Compound, Symmetry, Case, Theory, Result
ZrOHI, "R-3m, No. 166", -, rVV10, lowest optical phonon frequency at Γ (imaginary shown as negative) 53.02 cm^-1
BaAgSeF, "P4/nmm, No. 129", +2% uniaxial strain along [100], DFT-PBEsol, calculated minimum direct band gap 1.219 eV